DFT results

LiTl2U2S6 (space group C2/m) by r²SCAN+rVV10 => states at the Fermi level 0.13 per eV per atom
tetragonal Sr₅Au₄Ge (space group P4/mmm) by r2SCAN => states at the Fermi level 0.59 per eV per atom
triclinic Co₁₃Ir₂ (space group P1̄) by r2SCAN => states at the Fermi level 0.71 per eV per atom
monoclinic Tl₂Te₂Se₃ (space group C2/m) by r²SCAN+rVV10 => states at the Fermi level 0.30 per eV per atom
trigonal Sr₂PdAl₆ (space group P3̄m1) by r2SCAN => states at the Fermi level 0.42 per eV per atom
tetragonal CrPd₅Bi (space group P4/mmm) by r2SCAN => states at the Fermi level 0.73 per eV per atom
hexagonal GdPdCd (space group P6̄2m) by r2SCAN => states at the Fermi level 0.60 per eV per atom
tetragonal CrPd₁₂Sb₃ (space group P4/mmm) by r2SCAN => states at the Fermi level 0.30 per eV per atom
orthorhombic Ti₅Sb₃ (space group Pnma) by r2SCAN => states at the Fermi level 0.70 per eV per atom
monoclinic BaPtIn (space group C2/m) by r2SCAN => states at the Fermi level 0.63 per eV per atom
tetragonal CaLa₃Zn₄ (space group P4/mmm) by r2SCAN => states at the Fermi level 0.68 per eV per atom
monoclinic Au₂ZnBi (space group P2₁/m) by r2SCAN => states at the Fermi level 0.33 per eV per atom